Calculated properties

Compound & System & Theory & Remark & Arrhenius parameter E_a of molecular desorption at 400 °C [eV] & log₁₀ of the Arrhenius prefactor for desorption of the intact molecule, in s⁻¹, at 400 °C & lg(k_des/s⁻¹), molecular desorption, T = 250 °C & lg(k_des/s⁻¹), molecular desorption, T = 400 °C & lg(k_des/s⁻¹), molecular desorption, T = 550 °C \\
\hline
clean (110) surface of molybdenum & MoCl5 adsorbed on a full inhibitor layer of methanethiol (bound by MeSH → CH3S* + ½ H2; 7.8 per nm²), less one molecule per cell,, 1.54 nm² cell & transition-state theory on r²SCAN+rVV10 & not checked against measurements; each molecule is taken to wait as the bound ion; the adsorbed precursor is ionized, so this holds only at about one per cell; with estimated vibrations & 2.61 & 16.8 & -8.3 & -2.7 & 0.9 \\